bare Cu(111), reaction Ru(EtCp)2 → C14H17Ru* + H* (by C-H scission; Ru(EtCp)2 = bis(ethylcyclopentadienyl)ruthenium) at a full inhibitor layer of butanethiol (bound by BuSH → C4H9S* + ½ H2; 6.1 per nm²), 1.48 nm² cell, gas at 10 Pa by transition-state theory on rev-vdW-DF2//r2SCAN+rVV10 (remark: not checked against measurements; a surface atom is drawn up, over an unknown barrier; from a constrained structure, not a true saddle; with estimated vibrations) -> Arrhenius parameter Ea for the rate constant from the adsorbed state at 250 °C 3.20 eV, log10 of the forward rate constant from the adsorbed state (s⁻¹) at 250 °C -16.9, log10 of the reaction probability at 250 °C -32.2
disordered RuO₂ layer on Ru(0001), with 3.8 OH per nm² (a model of ruthenium's native oxide), reaction MoOCl4 → MoOCl3* + Cl*, supercell area of 1.57 nm² by rev-vdW-DF2//r2SCAN+rVV10 (remark: r2SCAN+rVV10 missed its lab check on barriers; a lower path may exist; a structure isn't fully relaxed; includes a rearrangement of the surface; its electronic state is in doubt; one patch of a glass that a learned potential made) -> surface reaction barrier starting from the adsorbed state 0.90 eV
gas-phase ion-pair formation e⁻ + SiCl(NHMe) → SiCl⁻ + NHMe⁺ (rearranged) + e⁻ by ωB97M-V//ωB97X-D3(BJ) (remark: not checked against measurements) -> thermochemical threshold at 0 K 9.17 eV
the gas-phase reaction GaEt3(NH2Me) → GaEt3 + MeNH2 by r2SCAN-D4//PBE0-D3(BJ) (remark: this method missed its lab check) -> DH_298 (bond dissociation enthalpy) 81.9 kJ mol⁻¹
2H-MoS2 (P63/mmc), Y on Mo's site, with the pure elements as reservoirs by hybrid DFT (HSE06) (remark: a hybrid suits this metal reservoir poorly; not checked against measurements) -> formation energy with the Fermi level at midgap 0.41 eV, ground-state defect charge for EF − EV = Eg/2 -1 e, defect formation energy of the -1 charge state for EF at the valence band edge 1.14 eV, defect formation energy of the -2 charge state for EF at the valence band edge 2.02 eV
C (Fd-3m), Au on C's site, neutral, 3 unpaired electrons, 1e20 defects/cm³, 300 K, relaxation-time approximation by r2SCAN + T-matrix and Boltzmann transport (remark: this method missed its lab check; leaves out scattering by the defect's spin or reorientation) -> vibrational frequency below which modes carry 50% of the phonon heat flux 13 THz, phonon MFP Λ at κ_cum/κL = 50% 150 nm
amorphous 3:1:1 indium-gallium-zinc oxide, O atom (bonded to 2 In and 1 Ga; 2.90 Å from the defect) at an O vacancy (charge 0; the missing O was bonded to 3 In and 1 Ga; nearest metals Ga at 1.6 Å, In at 1.8 Å, In at 2.4 Å, In at 2.7 Å and In at 3.4 Å) by DFT (r2SCAN) (remark: such values missed their lab check; a learned potential made the glass) -> ¹⁷O quadrupole coupling constant (C_Q) 5.69 MHz, EFG asymmetry parameter η 0.79
polar orthorhombic (Pca21) ZrO2 with Al on 3.12% of the cation sites, Gd on 3.12% of the cation sites and compensating vacancies on 1.56% of the O sites, stress-free, one quasi-random Zr30AlGdO63 cell, uniform polarization reversal through the tetragonal structure by DFT (r2SCAN) (remark: not checked against measurements) -> polarization switching barrier 25.8 meV per formula unit, E_reversed − E_initial (dopants fixed in place) 9.2 meV per formula unit, spontaneous polarization Ps (half the switched charge along c) 41.6 μC/cm²
adsorbate-free Al(111), C atom (bonded to 3 H and C) of intact adsorbed acetic acid, adsorbed at a surface density of 0.91 × 10¹⁴ per cm² by PBEsol ΔSCF on r2SCAN+rVV10 geometries (remark: not checked against measurements) -> C 1s binding energy shift with respect to C bound to 3 H and another C in gaseous AcOH (adsorbate-free surface's work function added) -2.32 eV
Ge (Fd-3m), Sb on Ge's site at the coherent twin boundary on (111), charge +1 by r2SCAN (VASP) (remark: not checked against measurements) -> E_seg at the site nearest the fault plane, negative for binding -0.054 eV
Pca2_1 ZrO₂ (100) slab in vacuum (6 cation layers), polarization along c, H₂O adsorbed on both sides, 3 per side per 26 Å² surface cell by r2SCAN+rVV10 (remark: not checked against measurements; some molecules are loosely bound and turn easily; sensitive to the arrangement of H) -> ⟨q_Bader⟩ of cations in cation layer 1 (numbered from the higher-E_vac side) 2.70 e, ⟨q_Bader⟩ of cations in cation layer 2 (numbered from the higher-E_vac side) 2.68 e, ⟨q_Bader⟩ of cations in cation layer 3 (numbered from the higher-E_vac side) 2.68 e, ⟨q_Bader⟩ of cations in cation layer 4 (numbered from the higher-E_vac side) 2.68 e, ⟨q_Bader⟩ of cations in cation layer 5 (numbered from the higher-E_vac side) 2.68 e, ⟨q_Bader⟩ of cations in cation layer 6 (numbered from the higher-E_vac side) 2.70 e
neutral Sc atom interacting with a neutral Ti atom in vacuum, lowest electronic state obtained, classical binary collision, repulsive part of the potential only, energy in the centre-of-mass frame by scalar-relativistic PBE0 (remark: not checked against measurements) -> σMT(E = 100 eV) 3.20 Å², σMT(E = 300 eV) 1.88 Å², σMT(E = 1000 eV) 0.967 Å², σMT(E = 3000 eV) 0.451 Å²
amorphous form of In₂O₃, O atom (bonded to 3 In; 3.10 Å from the defect) (the lower in coupling of 2 such) at an O vacancy holding one H (charge +1; as H on metal; the missing O was bonded to 3 In; nearest metals In at 2.1 Å, In at 2.3 Å, In at 3.1 Å, In at 3.7 Å and In at 3.9 Å) by LAK on r2SCAN geometries (remark: such values missed their lab check; a learned potential made the glass; includes a lasting rearrangement of the glass) -> ¹⁷O quadrupole coupling constant (C_Q) -4.35 MHz
the aqueous cleavage of the Ge-Si bond of GeHF2-SiH3 (a cluster model of SiGe) by HF2⁻, 3 further explicit waters, etchant at 1 mol/L, associative path by LC-ωPBE-D3(BJ)/SMD//B3LYP-D4 (remark: this method missed its lab check) -> reactant-complex free energy at 25 °C, referenced to the free reactants 25.4 kJ mol⁻¹, Gibbs free energy of the first intermediate (adduct) relative to the separated reactants at 25 °C 15.0 kJ mol⁻¹, G(TS2) − G(separated reactants) at 25 °C (TS2: Ge–F formation + 2 H transfers) 85.5 kJ mol⁻¹, Gibbs free energy of the second intermediate (adduct) relative to the separated reactants at 25 °C 63.5 kJ mol⁻¹, Gibbs free energy of TS3 (Ge-Si bond cleavage and H transfer) relative to the separated reactants at 25 °C 166.7 kJ mol⁻¹, Gibbs free energy of the product complex relative to the separated reactants at 25 °C -13.1 kJ mol⁻¹
amorphous indium zinc oxide with an atomic In:Zn ratio of 1:1, Zn atom (bonded to 4 O; 3.30 Å from the defect) at interstitial H (charge -1; as H on metal; nearest metals Zn at 1.7 Å, Zn at 1.8 Å, In at 2.2 Å, Zn at 3.3 Å and Zn at 3.3 Å) by DFT (r2SCAN) (remark: such values missed their lab check; a learned potential made the glass; usually not the lowest form at this charge; includes a lasting rearrangement of the glass) -> C_Q (e²qQ/h) of ⁶⁷Zn 20.7 MHz, EFG asymmetry parameter η 0.58
C₂H₂ adsorbed on O-precovered Rh(111) with 11.9 O atoms per nm², A = 1.01 nm² by RPBE//rev-vdW-DF2 (remark: the same calculation in rev-vdW-DF2 missed its lab check on clean surfaces; the layer rearranges into a higher form than its reference, and a lower one may exist) -> adsorption energy E_ads (negative = bound) -0.71 eV, weakening of adsorption relative to the clean surface (positive if weaker) 1.39 eV
reaction VOCl(g) → VO(g) + Cl(g) by PBE0-D3(BJ)//ωB97X-D3(BJ) (remark: not checked against measurements) -> bond cleavage energy at 0 K 4.29 eV
V_O near the a-HfO₂/a-InGa₃Zn₂O₈ interface, distance to interface 2 = 2.6 Å, in a-InGa₃Zn₂O₈, nearest neighbors 1 × Ga, 1 × In, 1 × Zn by DFT (r2SCAN) (remark: one site in one model; one charge is only metastable; the glass itself may hold the carrier; not converged with the cell's size; a lower structure may be missing; the same calculation in HSE06 missed its lab check) -> Et − Ev (+2/+1), a-InGa₃Zn₂O₈ 2.52 eV, Et − Ev (+2/0), a-InGa₃Zn₂O₈ 2.01 eV
amorphous 1:1:2 indium-gallium-zinc oxide, Zn atom (bonded to 4 O; to 5 O without the defect; 2.18 Å from the defect) at an O vacancy holding one H (charge -1; as H on metal; the missing O was bonded to 1 In, 1 Ga and 2 Zn; nearest metals In at 1.7 Å, In at 2.1 Å, Zn at 2.2 Å, Ga at 2.7 Å and Zn at 3.2 Å) by HSE06 on r2SCAN geometries (remark: such values missed their lab check; a learned potential made the glass; metals trap two of the electrons, and in HSE06 such forms are almost never as stable as charge +1; includes a lasting rearrangement of the glass) -> C_Q (e²qQ/h) of ⁶⁷Zn 42.7 MHz
cassiterite (SnO₂), point defect K(Sn) by r2SCAN with HSE06 band edges + a polaron self-interaction correction (remark: an unsure finite-size correction; the host's gap may be too narrow) -> triple acceptor level (-2/-3) above Ev 2.24 eV, triple acceptor level (-2/-3) below Ec 0.61 eV
wurtzite AlN (P63mc), Si on N's site, charge +1, spin 1, about Cs symmetry, nucleus: Al with 4 N at 1.86 to 1.93 Å, 4.7 Å from the atom with the most spin, mean of 2 alike by PBEsol on HSE06 geometries (remark: the sign means little, as η is near 1) -> ²⁷Al CQ -5.80 MHz
gas-phase reaction Rh(Me-amd)(C2H4)2 + H2 → RhH(C2H4)2 + HMe-amd, Me-amd: N,N'-dimethylacetamidinato by PBE0-D3(BJ) (remark: not checked against measurements; the saddle lies below the separated products; oxidative addition wasn't searched) -> single-step enthalpy barrier at 298 K from separated reactants 57.0 kJ mol⁻¹, entropic term ΔS‡ of the one-step barrier at 298 K and 1 bar, measured from separated reactants -141 J/(mol K)
gas-phase reaction ZnMe(iPr) → ZnHMe + propene by PBE0-D3(BJ) -> absolute wavenumber of the transition state's imaginary normal mode 834 cm⁻¹, transition-state C-H bond length (bond being broken) 1.644 Å, transition-state Zn-C bond length (bond being broken) 2.096 Å, Zn···H separation in the TS structure for the nascent bond 1.672 Å
a regular Hf-O bond near the interface of orthorhombic Hf0.5Zr0.5O2(100) on amorphous SiO2, 0.2 Å into the orthorhombic Hf0.5Zr0.5O2 from interface 1, total charge 0, reaction: among the atoms of Hf-O + H2O, a step that breaks Hf-O, O-Si and O-H and forms O-H by hybrid DFT (HSE06) (remark: one path at one site in one model; not checked against measurements) -> IS energy referenced to the separated reactants, neutral site and gas-phase H₂O -0.85 eV, final-state energy relative to the isolated neutral site and gas-phase H₂O -0.59 eV
wurtzite GaN (P63mc), Au on Ga's site, in its lowest form at each charge by hybrid DFT (HSE06) (remark: not checked against measurements) -> ΔV_rel (q = -1, EF = EV) 8.5 Å3, relaxation volume for q = -1, EF at the CBM 2.4 Å3, biaxial strain coefficient of the formation energy ((001) plane, tensile strain positive) in charge state -1, Fermi energy at the valence-band maximum -183 meV/%, formation energy strain slope, uniaxial tension ∥ [100], q = -1, EF − E_VBM = 0 -62 meV/%
ZnInGaO₄ (R3m, No. 160), point defect Zr(Zn), ordered structure, +2 charge state, defect concentration 1×10²⁰ cm⁻³, electron-phonon scattering neglected by r2SCAN + T-matrix and Boltzmann transport (remark: this method missed its lab check on dopants that give free carriers; the defect's scattering is probably a little low; the real, disordered material conducts heat much less well) -> mean inverse phonon lifetime at 0.5 THz from defect-induced force-constant changes alone 0.014 ns⁻¹, mean inverse phonon lifetime at 1 THz from defect-induced force-constant changes alone 0.19 ns⁻¹, mean inverse phonon lifetime at 1.5 THz from defect-induced force-constant changes alone 1.1 ns⁻¹, mean inverse phonon lifetime at 2 THz from defect-induced force-constant changes alone 6.1 ns⁻¹, mean inverse phonon lifetime at 3 THz from defect-induced force-constant changes alone 40 ns⁻¹, mean inverse phonon lifetime at 4 THz from defect-induced force-constant changes alone 30 ns⁻¹
SbBr₃ on the hydroxylated (0001) face of alpha-phase Al₂O₃ bearing 15.3 bridging OH nm⁻², associative (non-dissociative) adsorption at 0.73 nm⁻² by r2SCAN+rVV10 -> shortest bond from adsorbate Sb to surface O 2.33 Å, minimum H-bond length, surface O-H···Br (H···acceptor distance) 2.22 Å, largest change in Br-Sb bond length on adsorption 0.428 Å
gas-phase dissociative ionization e⁻ + RuCpH → RuCp + H⁺ + 2 e⁻ by CCSD(T)//ωB97X-D3(BJ) (remark: not checked against measurements; some of this molecule's thresholds have a large triples correction) -> thermochemical threshold at 0 K 16.90 eV
methylated amorphous SiO₂ with 2.8 Si-CH₃/nm² and 1.4 OH/nm² (model of SiOCH), reaction O-H* + Hf(MeCp)2Me2 → O-Hf(MeCp)Me2* + MeCpH (Hf(MeCp)2Me2 = dimethylbis(methylcyclopentadienyl)hafnium), supercell area of 1.45 nm² by rev-vdW-DF2//r2SCAN+rVV10 (remark: not checked against measurements; one patch of a glass that a learned potential made; the slab may have a lower form) -> reaction energy to the adsorbed products, relative to the separated reactants -0.88 eV, net reaction energy with reactants and products at infinite separation -0.48 eV, product desorption energy 0.40 eV
the reaction Si3H8* + F* → SiH3SiH2SiH2* + HF* on Si-terminated C49-TiSi2(021) (axes a < c < b) by harmonic transition-state theory on optB88-vdW//rev-vdW-DF2 (remark: the same calculation in rev-vdW-DF2 missed its lab check on barriers; the surface itself rearranges; a lower path, on which other bonds change too, may exist; a much lower path may exist) -> log10 of the reverse reaction rate per site in s⁻¹ at unit coverages and 300 °C 0.5
amorphous In-Ga oxide (In:Ga = 1:5), O atom (bonded to 2 In and 2 Ga; 2.55 Å from the defect) at an O vacancy holding one H (charge -1; as H on metal; the missing O was bonded to 1 In and 3 Ga; nearest metals Ga at 1.5 Å, Ga at 2.1 Å, Ga at 2.1 Å, In at 2.3 Å and In at 3.5 Å) by HSE06 on r2SCAN geometries (remark: such values missed their lab check; a learned potential made the glass; metals trap two of the electrons, and in HSE06 such forms are almost never as stable as charge +1) -> ¹⁷O quadrupole coupling constant (C_Q) -2.61 MHz
reaction of adsorbed AlH(CH₃)₂ with adsorbed TiF₄ to give adsorbed AlH(CH₃)₂F and adsorbed TiF₃ on Al-terminated γ-TiAl(110) by harmonic transition-state theory on optB88-vdW//rev-vdW-DF2 (remark: the same calculation in rev-vdW-DF2 missed its lab check on barriers) -> log10 of the forward rate constant in site⁻¹ s⁻¹ at 200 °C and unit coverages 7.0, log10 of the forward rate constant in site⁻¹ s⁻¹ at 300 °C and unit coverages 8.2, log10 of the forward rate constant in site⁻¹ s⁻¹ at 400 °C and unit coverages 9.0, log10 of the reverse reaction rate per site in s⁻¹ at unit coverages and 300 °C 10.7